Computed values

[HSE06] Ca₉Y₂O₁₂ (space group Cmcm, orthorhombic): magnetic moment = 0.00 μB/atom
[r²SCAN] YBi(BO₃)₂ (space group Pmn2₁, orthorhombic): magnetic moment = 0.00 μB/atom
[r²SCAN] Ag₁₃Ta₁₂N₁₁ (space group P-3m1, trigonal): magnetic moment = 0.00 μB/atom
[r²SCAN] La2Th2CN3 (space group Pmmm): magnetic moment = 0.00 μB/atom
[r²SCAN] KW₆Te₈ (space group R-3, rhombohedral): magnetic moment = 0.00 μB/atom
[r²SCAN] LaY₃N₄ (space group P4/nmm, tetragonal): magnetic moment = 0.00 μB/atom
[r²SCAN] BaFe₂B₂ (space group I4/mmm, tetragonal) (remark: the magnetic order is undecided): magnetic moment = 0.00 μB/atom
[HSE06] ordered W₀.₅Mo₀.₅O₃ (space group P2₁/c, monoclinic): magnetic moment = 0.00 μB/atom
[HSE06] Sr₂Mn₂O₄Se (space group Pnma, orthorhombic): magnetic moment = 0.00 μB/atom
[r²SCAN] IrAlSi (space group Cmce): magnetic moment = 0.00 μB/atom
[r²SCAN] Zr₂MnZn (space group Fm-3m, cubic): magnetic moment = 0.52 μB/atom
[r2SCAN+rVV10] NiTe₃ (space group C2/m, monoclinic): magnetic moment = 0.00 μB/atom
[r2SCAN+rVV10] BiAlO₃ (space group I4/m, tetragonal): magnetic moment = 0.00 μB/atom
[r²SCAN] Pt3Ga3Ge4 (space group Im-3m): magnetic moment = 0.00 μB/atom
[r²SCAN] Sr₄Ti₃GeO₁₂ (space group P4/m, tetragonal): magnetic moment = 0.00 μB/atom
[r²SCAN] Hf₂CuZnGe₂ (space group Immm, orthorhombic): magnetic moment = 0.00 μB/atom
[r²SCAN] D022 VNi₃: magnetic moment = 0.00 μB/atom
[PBE0] CoAlO₃ (space group R3c, rhombohedral): magnetic moment = 0.00 μB/atom
[r2SCAN+U] BaPb2F6 (space group P-3m1): magnetic moment = 0.00 μB/atom
[r²SCAN] ZrCuAs₂ (space group P4/nmm, tetragonal): magnetic moment = 0.00 μB/atom
[r²SCAN] Cu4S3 (space group P-3m1): magnetic moment = 0.00 μB/atom
[r²SCAN] WMn11P23N (space group P1) (remark: the magnetic order is undecided): magnetic moment = 0.05 μB/atom
[r2SCAN+rVV10] Mg₂In₁₂Sn₁₀PTe₂₃ (space group Imm2, orthorhombic): magnetic moment = 0.00 μB/atom
[r2SCAN+rVV10] silver indium telluride (space group P-4m2, tetragonal): magnetic moment = 0.00 μB/atom
[r2SCAN+rVV10] Th₃Co₃Sb₄ (space group I-43d, cubic): magnetic moment = 0.30 μB/atom
[r²SCAN] HoSc₃Se (space group Pbcm, orthorhombic) (remark: 4f moments left out; the magnetic order is undecided): magnetic moment = 0.28 μB/atom
[r²SCAN] Ca₃MnN₃ (space group P6₃/m, hexagonal): magnetic moment = 0.00 μB/atom
[r²SCAN] LiB₆C (space group Cmce, orthorhombic): magnetic moment = 0.00 μB/atom
[r²SCAN] BaGa(BO3)F2 (space group P63/m): magnetic moment = 0.00 μB/atom
[r2SCAN+rVV10] cesium tantalate (space group Fd-3m, cubic): magnetic moment = 0.00 μB/atom
[HSE06] NpV₂O₆ (space group C2/m, monoclinic): magnetic moment = 0.00 μB/atom
[r²SCAN] MgHf₄O₉ (space group I-4, tetragonal): magnetic moment = 0.00 μB/atom